{"formula": "K3NaAg2Te3", "sg": "Amm2, #38", "xc": "SevenNet-l3i5 (machine-learned potential)", "remark": "doubtful: the cell and its end members may not have kept one structure", "enthalpy of mixing ΔH_mix from the P-62m end members KNaTe and KAgTe [meV atom⁻¹]": 6.179}